Simulation summary

r²SCAN predicts that Nb on Ge's site in zinc-blende GeSi in F-43m has a Bader charge of the Nb atom (defect charge +1) of 0.87 e, a Bader charge of the Nb atom (defect charge 0) of 0.88 e and a Bader charge of the Nb atom (defect charge -1) of 0.82 e.